First-principles data

Crystal  System  Theory  Transition-state Bader charge of the reacting O atom [e]  Transition-state Bader charge of the reacting H atom [e]  Transition-state Bader charge of the reacting Sb atom [e]  Transition-state Bader charge of the reacting N atom [e]
α-cristobalite SiO2(101) with 4.9 single silanols per nm²  reaction O-H* + Sb(NMe2)3 → O-Sb(NMe2)2* + HNMe2 (first ligand exchange), 1.63 nm² cell  r2SCAN+rVV10  -1.54  0.58  1.61  -1.21